{"compound": "C14H8Fe2N2O8Se2", "space_group": "P2_1", "method": "r2SCAN+rVV10", "Bader volume averaged over N sites [Å³]": 9.2, "Bader volume averaged over H sites [Å³]": 5.6, "Bader volume averaged over Fe sites [Å³]": 9.9, "Bader volume averaged over C sites [Å³]": 9.9, "Bader volume averaged over O sites [Å³]": 18.7, "Bader volume averaged over Se sites [Å³]": 27.6}
{"compound": "CrFe4Rh5", "space_group": "P4/mmm", "method": "r²SCAN", "principal EFG component V_zz at the Cr site [×10²¹ V/m²]": -1.43, "EFG asymmetry parameter η at the Cr site": 0.00, "Cr quadrupolar coupling constant C_Q (absolute value) [MHz]": 5.19, "highest nuclear quadrupole resonance frequency of chromium [MHz]": 2.59}
{"compound": "Cu3MoTe4", "space_group": "P-43m", "method": "r2SCAN+rVV10", "saturation magnetic polarisation J_s [T]": 0.058, "P(E_F) [%]": 100}
{"compound": "CuMn2Fe3(PO4)6", "space_group": "P1", "method": "r2SCAN+U", "ΔE_f [eV per atom]": -2.10}
{"compound": "orthorhombic perovskite neodymium gallate", "method": "r²SCAN", "stiffness coefficient c11 [GPa]": 251, "stiffness coefficient c12 [GPa]": 127, "stiffness coefficient c13 [GPa]": 134, "stiffness coefficient c22 [GPa]": 297, "stiffness coefficient c23 [GPa]": 150, "stiffness coefficient c33 [GPa]": 327}
{"compound": "Rb3Pa2USe6", "space_group": "C2/m", "method": "r2SCAN+rVV10", "average Rb Bader charge [e]": 0.77, "average Pa Bader charge [e]": 1.90, "average U Bader charge [e]": 1.73, "average Se Bader charge [e]": -1.31}
{"compound": "Sc11Ru4Sn9", "space_group": "Cmmm", "method": "r²SCAN", "volume per atom [Å³ per atom]": 20.6}
{"compound": "Sr2MgFeO6", "space_group": "Fm-3m", "method": "r2SCAN+U", "magnetization M [μ_B/atom]": 0.40}